Calculated properties

| crystal | space group | theory | result |
|---|---|---|---|
| orthorhombic Ni12CuB5 | #71 | r²SCAN | average Bader volume per Ni atom 9.9 Å3; average Bader volume per Cu atom 10.5 Å3; average Bader volume per B atom 6.7 Å3 |
| V6W2Al | C2/m | r²SCAN | V_zz(W) 11.4 ×10²¹ V/m²; W-site field-gradient asymmetry parameter 0.26; V_zz(Al) -0.40 ×10²¹ V/m²; Al-site field-gradient asymmetry parameter 0.23; absolute value of eQV_zz/h at the aluminum nucleus 1.41 MHz; highest zero-field quadrupole resonance frequency of the Al nuclei 0.419 MHz |